DFT results

Q: What does DFT-HSE06 give for ZnSbAs2 [Cm]?
A: The density of electronic states g(E) within roughly 0.2 eV on either side of the Fermi level is 0.273 states/eV per atom.

Q: What does rev-vdW-DF2 give for Hf2TiS2Se4 [P3m1]?
A: The density of electronic states g(E) within roughly 0.2 eV on either side of the Fermi level is 0.128 states/eV per atom.

Q: What does r²SCAN+SOC give for MoP2 [C2/m] (on the lattice of NbP2)?
A: The density of electronic states g(E) within roughly 0.2 eV on either side of the Fermi level is 0.341 states/eV per atom.

Q: What does DFT-HSE06 give for Ti2Ru [P-3m1]?
A: The density of electronic states g(E) within roughly 0.2 eV on either side of the Fermi level is 0.427 states/eV per atom, the spin polarisation in the vicinity of the Fermi level is 14.68 % and the maximum spin magnetic moment on a single atom is 1.444 μ_B.

Q: What does MS2 give for TiMoSi3C5 [P3m1] (-1% biaxial strain in the (0001) plane)?
A: The density of electronic states g(E) within roughly 0.2 eV on either side of the Fermi level is 0.305 states/eV per atom.

Task: estimate the DFT-r2SCAN result for Ag5Cu3 [P4/mmm] (-0.75% uniaxial strain along [110]).
Answer: density of electronic states g(E) within roughly 0.2 eV on either side of the Fermi level 0.262 states/eV per atom

Task: estimate the HSEsol result for Sc3MgGa2 [P4/mmm] (on the lattice of Sc3ZnGa2).
Answer: density of electronic states g(E) within roughly 0.2 eV on either side of the Fermi level 0.386 states/eV per atom

Q: What does HSE12s give for orthorhombic CrB?
A: The density of electronic states g(E) within roughly 0.2 eV on either side of the Fermi level is 0.421 states/eV per atom and the mean Fermi speed is 4.938 10⁵ m/s.

Task: estimate the DFT-PBEsol result for HfZrAl [P63/mmc].
Answer: density of electronic states g(E) within roughly 0.2 eV on either side of the Fermi level 0.899 states/eV per atom, G_VRH 60.48 GPa, E_VRH 154.2 GPa, single-crystal elastic constant C11 198.7 GPa, single-crystal elastic constant C12 96.40 GPa and single-crystal elastic constant C13 59.53 GPa

Q: What does DFT-r2SCAN give for VRuO4 [Cmmm] (on the lattice of TaRuO4)?
A: The density of electronic states g(E) within roughly 0.2 eV on either side of the Fermi level is 0.626 states/eV per atom, the spin polarisation in the vicinity of the Fermi level is -52.57 % and the maximum spin magnetic moment on a single atom is 1.319 μ_B.

Q: What does DFT-PBEsol give for Mn3Ni [Pm-3m] (remark: doubtful)?
A: The density of electronic states g(E) within roughly 0.2 eV on either side of the Fermi level is 1.350 states/eV per atom, the mean Fermi speed is 2.717 10⁵ m/s, the G_VRH is 157.9 GPa, the E_VRH is 402.5 GPa, the single-crystal elastic constant C11 is 429.0 GPa and the single-crystal elastic constant C12 is 231.4 GPa.

Task: estimate the r²SCAN-L result for NiTe [R-3m] (-1% uniaxial strain along [1-100]).
Answer: density of electronic states g(E) within roughly 0.2 eV on either side of the Fermi level 0.692 states/eV per atom and mean Fermi speed 4.886 10⁵ m/s

Task: estimate the mBEEF result for GaAlO2 [R-3m] (-2.4% uniaxial strain along [1-100]).
Answer: density of electronic states g(E) within roughly 0.2 eV on either side of the Fermi level 0.021 states/eV per atom, E_strain 5.879 meV/atom and uniaxial tensile stress (negative in compression) -8.498 GPa

Q: What does WC give for IrRh2 [Immm]?
A: The density of electronic states g(E) within roughly 0.2 eV on either side of the Fermi level is 1.120 states/eV per atom and the mean Fermi speed is 4.939 10⁵ m/s.

Q: What does HISS give for B2 CoAl (+3.6% shear strain between [110] and [001])?
A: The density of electronic states g(E) within roughly 0.2 eV on either side of the Fermi level is 0.178 states/eV per atom, the mean Fermi speed is 3.677 10⁵ m/s, the E_strain is 8.165 meV/atom and the shear stress component is 6.581 GPa.

Q: What does HSEsol give for BaCaZn2Si2 [P-3m1]?
A: The density of electronic states g(E) within roughly 0.2 eV on either side of the Fermi level is 0.132 states/eV per atom, the G_VRH is 43.35 GPa, the E_VRH is 102.7 GPa, the single-crystal elastic constant C11 is 141.3 GPa, the single-crystal elastic constant C12 is 22.18 GPa and the single-crystal elastic constant C13 is 31.44 GPa.

Task: estimate the DFT-PBEsol result for TaNbWSi6 [P2].
Answer: density of electronic states g(E) within roughly 0.2 eV on either side of the Fermi level 0.306 states/eV per atom, G_VRH 156.1 GPa, E_VRH 373.4 GPa, Poisson's ratio (Hill) 0.196, longitudinal wave velocity of the polycrystalline aggregate 7.069 km/s and speed of sound (shear waves, polycrystal) 4.346 km/s

Task: estimate the DFT (LDA) result for Cu3AuAl4 [P4/mmm].
Answer: density of electronic states g(E) within roughly 0.2 eV on either side of the Fermi level 0.318 states/eV per atom

Q: What does DFT-PBEsol give for Nb2TiMo [Cmm2] (on the lattice of Nb2WMo)?
A: The density of electronic states g(E) within roughly 0.2 eV on either side of the Fermi level is 1.290 states/eV per atom, the mean Fermi speed is 3.460 10⁵ m/s, the Drude ħω_p (rms average over x, y and z) is 6.111 eV and the orientationally averaged ρλ figure of merit is 6.182 10⁻¹⁶ Ω m².

Task: estimate the AM05 result for TiW2Ru [Immm].
Answer: density of electronic states g(E) within roughly 0.2 eV on either side of the Fermi level 0.597 states/eV per atom and mean Fermi speed 5.382 10⁵ m/s

Q: What does r²SCAN+rVV10 give for ZrNiSi4 [R-3m] (remark: doubtful: the average over energy may be far from the value at the Fermi level itself, and can even change the other way)?
A: The density of electronic states g(E) within roughly 0.2 eV on either side of the Fermi level is 0.258 states/eV per atom.

Task: estimate the DFT-HSE06 result for Cu5InGe [P4/mmm].
Answer: density of electronic states g(E) within roughly 0.2 eV on either side of the Fermi level 0.239 states/eV per atom

Q: What does HSE03 give for AuGa2 [C2/c] (on the lattice of AuSn2)?
A: The density of electronic states g(E) within roughly 0.2 eV on either side of the Fermi level is 0.367 states/eV per atom.

Q: What does DFT-r2SCAN give for NiSi [P4/nmm] (on the lattice of PdSi)?
A: The density of electronic states g(E) within roughly 0.2 eV on either side of the Fermi level is 0.371 states/eV per atom and the mean Fermi speed is 5.250 10⁵ m/s.